Calculations on BeCuInSe3 [#8] with PET-OMAD-S (machine-learned potential) yield a shear modulus (Hill average) of 27.26 GPa, a Young's modulus (Hill average) of 71.62 GPa, a Poisson's ratio (Hill average) of 0.313, a longitudinal speed of sound in a polycrystal of 4.275 km/s, a transverse speed of sound in a polycrystal of 2.229 km/s and an elastic Debye temperature of 267.4 K.

Calculations on LaYO3 [R-3] with DFT-r2SCAN yield a shear modulus (Hill average) of 49.32 GPa, a Young's modulus (Hill average) of 130.9 GPa, an elastic constant C11 of 231.6 GPa, an elastic constant C12 of 124.6 GPa and an elastic constant C13 of 84.38 GPa.

With PET-OMat-S (machine-learned potential), we obtain for KYTe2 [P-3m1] a shear modulus (Hill average) of 16.09 GPa, a Young's modulus (Hill average) of 40.22 GPa, an elastic constant C11 of 49.87 GPa, an elastic constant C12 of 15.51 GPa, an elastic constant C13 of 15.04 GPa and an elastic constant C33 of 50.54 GPa.

Calculations on Ca2MnAg3Ge4 [#21] with SevenNet-l3i5 (machine-learned potential) yield a shear modulus (Hill average) of 21.31 GPa, a Young's modulus (Hill average) of 57.29 GPa, a highest zone-centre vibration of the computed cell of 221.8 cm⁻¹, an energy of mixing from CaAg2Ge2 and CaMn2Ge2 in the I4/mmm structure of 5.273 meV/atom, a Poisson's ratio (Hill average) of 0.344 and a longitudinal speed of sound in a polycrystal of 3.817 km/s.

With DFT-r2SCAN, we obtain for CaWO4 [#141] a shear modulus (Hill average) of 29.55 GPa, a Young's modulus (Hill average) of 79.06 GPa, an energy relative to the I41/a structure of 57.23 meV/atom, a Poisson's ratio (Hill average) of 0.338 and a longitudinal speed of sound in a polycrystal of 4.792 km/s. Experiment gives CaWO4 (I41/a) a Young's modulus of 96 GPa. Experiment gives CaWO4 (tetragonal, I41/a) a shear modulus of 37.41 GPa (293 K, Hill average of measured adiabatic single-crystal elastic constants), a Poisson's ratio of 0.293 (295 K, Hill average of measured adiabatic single-crystal elastic constants) and a longitudinal speed of sound of 4.553 km/s (295 K, Hill average of measured adiabatic single-crystal elastic constants).

With DFT-PBEsol, we obtain for RaCd2As2 [#164] a shear modulus (Hill average) of 26.90 GPa, a Young's modulus (Hill average) of 68.38 GPa, an elastic constant C11 of 91.71 GPa, an elastic constant C12 of 29.18 GPa, an elastic constant C13 of 29.46 GPa and an elastic constant C33 of 88.28 GPa.

Calculations on Li4SSe [#123] with PET-MAD-S 1.6 (machine-learned potential) yield a shear modulus (Hill average) of 31.81 GPa, a Young's modulus (Hill average) of 74.24 GPa, an elastic constant C11 of 80.13 GPa, an elastic constant C12 of 13.87 GPa, an elastic constant C13 of 17.15 GPa and an elastic constant C33 of 77.79 GPa.

With PET-OMAD-S (machine-learned potential), we obtain for Rb2NaRhF6 [#225] a shear modulus (Hill average) of 22.85 GPa, a Young's modulus (Hill average) of 58.12 GPa, an elastic constant C11 of 84.03 GPa, an elastic constant C12 of 21.60 GPa, an elastic constant C44 of 18.51 GPa and a Poisson's ratio (Hill average) of 0.272.

With MACE-MPA-0 (machine-learned potential), we obtain for AlSc2In [Pmmm] a shear modulus (Hill average) of 37.62 GPa, a Young's modulus (Hill average) of 95.11 GPa, a Poisson's ratio (Hill average) of 0.264, a longitudinal speed of sound in a polycrystal of 5.078 km/s, a transverse speed of sound in a polycrystal of 2.875 km/s and an elastic Debye temperature of 344.3 K.

With PET-OMat-S+D3(BJ) (machine-learned potential), we obtain for CsRbIn2Br6 [Cm] a shear modulus (Hill average) of 3.30 GPa, a Young's modulus (Hill average) of 8.68 GPa, a highest zone-centre vibration of the computed cell of 222.9 cm⁻¹, an energy of mixing from CsInBr3 and RbInBr3 in the Imm2 structure of 0.804 meV/atom, a Poisson's ratio (Hill average) of 0.317 and a longitudinal speed of sound in a polycrystal of 1.827 km/s.

With DFT-PBEsol, we obtain for Sr2ZnO2Br2 [#12] a shear modulus (Hill average) of 20.08 GPa, a Young's modulus (Hill average) of 52.35 GPa, a Poisson's ratio (Hill average) of 0.304, a longitudinal speed of sound in a polycrystal of 3.845 km/s and a transverse speed of sound in a polycrystal of 2.041 km/s.

Calculations on CdAs2O6 [#162] with PET-OMAD-S (machine-learned potential) yield a shear modulus (Hill average) of 60.92 GPa, a Young's modulus (Hill average) of 159.1 GPa, an elastic constant C11 of 308.5 GPa, an elastic constant C12 of 137.6 GPa, an elastic constant C13 of 70.63 GPa and an elastic constant C33 of 154.9 GPa.

With PET-OMat-S (machine-learned potential), we obtain for LaPd4Au [#65] a shear modulus (Hill average) of 45.39 GPa, a Young's modulus (Hill average) of 120.8 GPa, a Poisson's ratio (Hill average) of 0.330, a longitudinal speed of sound in a polycrystal of 4.052 km/s, a transverse speed of sound in a polycrystal of 2.040 km/s and an elastic Debye temperature of 253.8 K.

With DFT (LDA), we obtain for K2AuSb [#63] a shear modulus (Hill average) of 9.91 GPa, a Young's modulus (Hill average) of 26.03 GPa, a Poisson's ratio (Hill average) of 0.313, a longitudinal speed of sound in a polycrystal of 2.602 km/s and a transverse speed of sound in a polycrystal of 1.358 km/s.

With PET-OMat-S (machine-learned potential), we obtain for CuTaSn [P63/mmc] a shear modulus (Hill average) of 36.34 GPa, a Young's modulus (Hill average) of 100.0 GPa and a Poisson's ratio (Hill average) of 0.376.

With PET-OMAD-S (machine-learned potential), we obtain for WPt3Cu2 [P4/mmm] a shear modulus (Hill average) of 87.20 GPa, a Young's modulus (Hill average) of 231.1 GPa, an elastic constant C11 of 356.5 GPa, an elastic constant C12 of 140.9 GPa, an elastic constant C13 of 184.2 GPa and an elastic constant C33 of 262.8 GPa.

Calculations on InAl2As3 [#31] with PET-OMAD-S (machine-learned potential) yield a shear modulus (Hill average) of 31.37 GPa, a Young's modulus (Hill average) of 80.50 GPa, a Poisson's ratio (Hill average) of 0.283, a Vickers hardness (empirical estimate) of 4.737 GPa, a longitudinal speed of sound in a polycrystal of 4.832 km/s and a transverse speed of sound in a polycrystal of 2.658 km/s.

Calculations on AlSbSiS [#156] with rev-vdW-DF2 yield a shear modulus (Hill average) of 17.15 GPa, a Young's modulus (Hill average) of 43.05 GPa, an elastic constant C11 of 99.46 GPa, an elastic constant C12 of 23.31 GPa and an elastic constant C13 of 12.40 GPa.

Calculations on SrBaNI [#164] with PET-MAD-S 1.6 (machine-learned potential) yield a shear modulus (Hill average) of 23.51 GPa, a Young's modulus (Hill average) of 59.10 GPa, an elastic constant C11 of 69.89 GPa, an elastic constant C12 of 27.22 GPa, an elastic constant C13 of 22.55 GPa and an elastic constant C33 of 80.86 GPa.

Calculations on TiIrCdAl [#216] with PET-MAD-S 1.6 (machine-learned potential) yield a shear modulus (Hill average) of 36.42 GPa, a Young's modulus (Hill average) of 101.4 GPa, an elastic constant C11 of 177.3 GPa, an elastic constant C12 of 146.8 GPa, an elastic constant C44 of 64.39 GPa and a Poisson's ratio (Hill average) of 0.392.

With SevenNet-0 (machine-learned potential), we obtain for YGa2AlN4 [Pmm2] a shear modulus (Hill average) of 56.69 GPa, a Young's modulus (Hill average) of 150.0 GPa, a Poisson's ratio (Hill average) of 0.323, a longitudinal speed of sound in a polycrystal of 6.584 km/s, a transverse speed of sound in a polycrystal of 3.368 km/s and an elastic Debye temperature of 478.6 K.

Calculations on Cu2GeS2Se [Imm2] with MACE-MPA-0 (machine-learned potential) yield a shear modulus (Hill average) of 25.43 GPa, a Young's modulus (Hill average) of 67.23 GPa, a Poisson's ratio (Hill average) of 0.322, a longitudinal speed of sound in a polycrystal of 4.493 km/s, a transverse speed of sound in a polycrystal of 2.302 km/s and an elastic Debye temperature of 283.9 K.

With PET-OMAD-S (machine-learned potential), we obtain for WMoPt2Al4 [#47] a shear modulus (Hill average) of 65.68 GPa, a Young's modulus (Hill average) of 176.7 GPa, a Poisson's ratio (Hill average) of 0.345, a longitudinal speed of sound in a polycrystal of 5.022 km/s, a transverse speed of sound in a polycrystal of 2.441 km/s and an elastic Debye temperature of 333.7 K.

With SevenNet-0 (machine-learned potential), we obtain for Ag2In2SeSTe2 [#5] a shear modulus (Hill average) of 9.11 GPa, a Young's modulus (Hill average) of 25.30 GPa, a highest zone-centre vibration of the computed cell of 248.3 cm⁻¹, an energy of mixing from AgInSeTe and AgInSTe in the I212121 structure of -0.454 meV/atom, a Poisson's ratio (Hill average) of 0.388 and a longitudinal speed of sound in a polycrystal of 3.033 km/s.

With PET-OMAD-S (machine-learned potential), we obtain for CdIn2SnO6 [#148] a shear modulus (Hill average) of 57.30 GPa, a Young's modulus (Hill average) of 150.4 GPa, an elastic constant C11 of 246.1 GPa, an elastic constant C12 of 124.0 GPa, an elastic constant C13 of 63.46 GPa and an elastic constant C33 of 219.8 GPa.

Calculations on BaSr2Ca2Te5 [#12] with MACE-MPA-0 (machine-learned potential) yield a shear modulus (Hill average) of 21.71 GPa, a Young's modulus (Hill average) of 53.71 GPa, a highest zone-centre vibration of the computed cell of 156.8 cm⁻¹, an energy of mixing from BaCa4Te5 and BaSr4Te5 in the C2/m structure of 6.580 meV/atom, a Poisson's ratio (Hill average) of 0.237 and a longitudinal speed of sound in a polycrystal of 3.696 km/s.

Calculations on ScWN3 [#11] with PET-OMAD-S (machine-learned potential) yield a shear modulus (Hill average) of 52.63 GPa, a Young's modulus (Hill average) of 133.0 GPa, a Poisson's ratio (Hill average) of 0.264, a longitudinal speed of sound in a polycrystal of 4.940 km/s, a transverse speed of sound in a polycrystal of 2.798 km/s and an elastic Debye temperature of 390.2 K.

With DFT-HSE06, we obtain for Sr2AlO4 [I4/mmm] a shear modulus (Hill average) of 61.61 GPa, a Young's modulus (Hill average) of 157.7 GPa, an elastic constant C11 of 181.1 GPa, an elastic constant C12 of 81.06 GPa, an elastic constant C13 of 82.77 GPa and an elastic constant C33 of 222.3 GPa.

With revPBE0, we obtain for Rb3K2AgBi2 [R-3m] a shear modulus (Hill average) of 5.84 GPa, a Young's modulus (Hill average) of 15.10 GPa, an elastic constant C11 of 24.41 GPa, an elastic constant C12 of 9.11 GPa, an elastic constant C13 of 3.28 GPa and an elastic constant C33 of 29.27 GPa.

With PET-OMat-S (machine-learned potential), we obtain for MgNbCo2 [#123] a shear modulus (Hill average) of 52.25 GPa, a Young's modulus (Hill average) of 135.1 GPa, an elastic constant C11 of 182.1 GPa, an elastic constant C12 of 100.1 GPa, an elastic constant C13 of 80.60 GPa and an elastic constant C33 of 121.5 GPa.

With MACE-MPA-0 (machine-learned potential), we obtain for RbGaO2 [I-42d] a shear modulus (Hill average) of 26.72 GPa, a Young's modulus (Hill average) of 69.94 GPa, an elastic constant C11 of 120.3 GPa, an elastic constant C12 of 34.69 GPa, an elastic constant C13 of 49.45 GPa and an elastic constant C33 of 62.80 GPa.

Calculations on Mn3Ni2 [P4/mmm] with PET-OMat-S (machine-learned potential) (remark: doubtful: it relaxed to a cell whose proportions differ from the given one's by over 8%) yield a shear modulus (Hill average) of 56.15 GPa, a Young's modulus (Hill average) of 146.4 GPa, an elastic constant C11 of 201.3 GPa, an elastic constant C12 of 40.26 GPa, an elastic constant C13 of 122.4 GPa and an elastic constant C33 of 178.1 GPa.